Simulation summary

r²SCAN+U gives Ba3CrSb2O9 (space group P-3m1) an elastic stiffness constant C11 of 280 GPa, an elastic stiffness constant C12 of 87.0 GPa, an elastic stiffness constant C13 of 84.0 GPa, an elastic stiffness constant C33 of 286 GPa, an elastic stiffness constant C44 of 94.3 GPa and an elastic stiffness constant C14 of 4.3 GPa.
DFT-r2SCAN predicts that Ba2CaCuGa2F14 (space group C2/c, monoclinic) has a shear modulus G of 31.0 GPa, a Young's modulus of 79.7 GPa, a lateral contraction ratio ν of 0.29, a density ρ of 4.84 g/cc, a K of 62.0 GPa and a Ranganathan–Ostoja-Starzewski anisotropy index of 0.16.
DFT-r2SCAN gives LaPdZn2Ga (space group Imm2, orthorhombic) a Re(ε) at 633 nm of -8.6 and an Im(ε) at 633 nm of 13.
r²SCAN+U gives CsTlPu2Cl8 (space group P2/m, monoclinic) a modulus of the Pu atomic spin moment with SO coupling of 4.53 Bohr magnetons.